DFT results

Within DFT-PBE, a neutral O interstitial in Ru in Fm-3m (27-atom cell) is found to have a maximum host-atom displacement of 0.147 Å.
Mg substituting for Na in NaAlSi in P4/nmm (6.25% Mg) was studied in DFT-r2SCAN, where its lattice parameter a equals 4.122 Å, its unit-cell edge length c equals 7.192 Å, its ⟨d$_{NN}$⟩ (dopant site, 13-fold coordination) equals 3.268 Å and its relative change in mean atomic volume equals -0.943 %.